Calculated properties

gaseous Ga(OEt), name: ethoxogallium by binary-encounter-Bethe (BEB) theory on G0W0 levels//ωB97X-D3(BJ) (remark: not checked against measurements) => total electron-impact ionization cross section at 10 eV 0.104 Å², total electron-impact ionization cross section at 12 eV 0.677 Å², total electron-impact ionization cross section at 15 eV 1.81 Å², total electron-impact ionization cross section at 20 eV 4.15 Å², total electron-impact ionization cross section at 30 eV 7.45 Å², total electron-impact ionization cross section at 50 eV 10.3 Å²
aqueous cleavage of the Si-O bond of Si-OH at a bridgehead of the cage Si(OSiH2O)3SiH (a cluster model of SiO2) by water, +3 explicit H2O, pure H2O, associative by ωB97M-V/SMD//B3LYP-D4 (remark: this method missed its lab check; in ωB97M-V/SMD it lies below a neighboring minimum, so is no barrier from that side) => Gibbs energy of the first transition state relative to the separated reactants (Si-O forms, 25 °C) 47.1 kJ/mol, Gibbs energy of the second transition state relative to the separated reactants (2 H transfers, 25 °C) 83.8 kJ/mol, Gibbs energy of the third transition state relative to the separated reactants (2 H transfers, 25 °C) 83.6 kJ/mol
bixbyite In2O3 (Ia-3), Ti on In's site next to Zn on In's site, charge +1, spin 1/2, on the In site with 6 O at a mean 2.19 Å and the In site with 6 O at a mean 2.19 Å, about C1 symmetry, nucleus: Zn with 4 O at 1.98 to 2.13 Å, part of the defect, 2.68 Å from the atom with the most spin by hybrid DFT (HSE06) (remark: a lower, rearranged state exists; the isotropic part lacks core polarization) => principal ⁶⁷Zn hyperfine value (smallest in size) -13.9 MHz, principal ⁶⁷Zn hyperfine value (middle in size) -16.7 MHz, principal ⁶⁷Zn hyperfine value (largest in size) -17.3 MHz
gaseous SiMe2(NH2)2, name: diaminodimethylsilane by binary-encounter-Bethe (BEB) theory on Hartree-Fock orbitals with an ωB97M-V threshold (remark: this method missed its lab check) => peak total electron-impact ionization cross section 14.0 Å²